Calculated properties

gas-phase reaction Ge(vinyl)4 → Ge(vinyl)3 + vinyl / ωB97M(2)//PBE0-D3(BJ) (remark: not checked against measurements) / ΔH_diss(298 K) of the bond: 366.2 kJ mol⁻¹
gas-phase reaction Li(Me-amd) → Li + Me-amd, Me-amd: N,N'-dimethylacetamidinato / ωB97M(2)//PBE0-D3(BJ) (remark: not checked against measurements) / ΔH_diss(298 K) of the bond: 366.9 kJ mol⁻¹
gas-phase reaction LaCp2(SiH3) → LaCp2 + SiH3 / r²SCAN-D4//PBE0-D3(BJ) (remark: not checked against measurements) / ΔH_diss(298 K) of the bond: 233.3 kJ mol⁻¹
gas-phase reaction W(CO)3 → W(CO)2 + CO / PBE0-D3(BJ) (remark: this method missed its lab check) / ΔH_diss(298 K) of the bond: 283.1 kJ mol⁻¹ / ΔS of reaction at T = 298 K and p = 1 bar: 170 J/(mol K)